With LAK, we obtain for In₄AlGaP₄Sb₂ (Cm) (remark: doubtful: it includes the strain energy of another functional's geometry) an energy of mixing from In2AlP2Sb and In2GaP2Sb in the Imm2 structure of -0.020 meV/atom.